Calculated properties

Compound	Symmetry	Case	Theory	γ_surf [J/m2]
Nb4CoSi	P4/mcc	(210) surface, spin-paired calculation	DFT (r2SCAN)	2.8
TaCo2Al5	I4/mmm	(101) surface, spin-paired calculation	DFT (r2SCAN)	2.3